Simulation summary

* MoWSe3Te [P3m1, #156]: rev-vdW-DF2 volume 22.3 Å³ per atom
* GeSi2O6 [C2, #5], +0.8% uniaxial strain parallel to [001]: LDA energy relative to the unstrained cell 0.285 meV/atom, uniaxial stress, positive in tension 0.884 GPa